Compound, Case, Functional, Remark, Mean harmonic wavenumber weighted by IR intensity [1/cm]
α-cristobalite SiO2(101) with a single-silanol density of 4.9 nm⁻², "band of the antisymmetric C-H stretch of CH3 bonded to Hf (2 modes per cell) at the reacting site after the step O-H* + HfCp2Me2 → O-Hf(C5H5)2Me* + CH4, in-plane cell area of 1.6 nm²", rev-vdW-DF2, such values missed their lab check in r2SCAN+rVV10; the product may have lower forms, 2989